Simulation summary

compound  system  method  remark  molecular adsorption energy (negative if bound) [eV]
methylated amorphous SiO$_{2}$ with 2.8 Si-CH$_{3}$/nm² and 1.4 OH/nm² (model of SiOCH)  bis(cyclopentadienyl)cobalt adsorbed on a full inhibitor layer of (dimethylamino)trimethylsilane (bound by SiMe3(NMe2) + H* → SiC3H9* + C2H7N; 0.7 per nm²), surface cell area 1.45 nm²  HSE06-D3(BJ)//r²SCAN+rVV10  not checked against measurements; one patch of a glass that a learned potential made; the slab may have a lower form  -0.67
Ru(0001) (clean surface)  H2 adsorbed on a full inhibitor layer of acetylacetone (enol) (bound by Hacac → C5H7O2* + ½ H2; 2.5 per nm²), surface cell area 1.57 nm²  rev-vdW-DF2//r²SCAN+rVV10  r2SCAN+rVV10 missed its lab check on layers' densities and losses; the adsorbed molecule has a nearly broken bond  -0.30
W(110) (clean surface)  chlorotrimethylsilane adsorbed, surface cell area 1.13 nm²  RPBE//r²SCAN+rVV10  not checked against measurements  0.26
NH$_{2}$/NH$_{3}$-terminated AlN(0001), with NH$_{2}$ on 3/4 and NH$_{3}$ on 1/4 of the topmost Al atoms  bis(cyclopentadienyl)dihydridomolybdenum adsorbed, surface cell area 1.00 nm²  rev-vdW-DF2//r²SCAN+rVV10  not checked against measurements; the polar slab has an unscreened field  -0.60
TiN(100) (clean surface)  bis(ethylcyclopentadienyl)ruthenium adsorbed on a full inhibitor layer of ethanol (bound by EtOH → C2H5O* + ½ H2; 6.7 per nm²), less one molecule per cell,, surface cell area 1.78 nm²  rev-vdW-DF2//r²SCAN+rVV10  not checked against measurements; its electronic state is in doubt  -0.62
Mo(110) (clean surface)  bis(tert-butylimido)bis(dimethylamido)molybdenum adsorbed on a full inhibitor layer of acetic acid (bound by AcOH → C2H3O* + O* + ½ H2; 3.9 per nm²), less one molecule per cell,, surface cell area 1.54 nm²  optB88-vdW//r²SCAN+rVV10  not checked against measurements  -1.44
amorphous Si3N4 with 4.3 NH2 and 4.3 NH per nm²  Mo(CO)6 adsorbed on a full inhibitor layer of acetylacetone (enol) (bound by Hacac + NH2* → C5H7O2* + NH3; 3.4 per nm²), 1.16 nm² cell  HSE06-D3(BJ)//r²SCAN+rVV10  not checked against measurements; one patch of a glass that a learned potential made; the slab has a lower form  -0.50
OH-terminated amorphous TiO$_{2}$ (4.1 OH nm⁻²)  bis(ethylcyclopentadienyl)ruthenium adsorbed on a full inhibitor layer of acetylacetone (enol) (bound by Hacac + OH* → C5H7O2* + H2O; 2.0 per nm²), less one molecule per cell,, surface cell area 1.46 nm²  optB88-vdW//r²SCAN+rVV10  not checked against measurements; one patch of a glass that a learned potential made  -1.22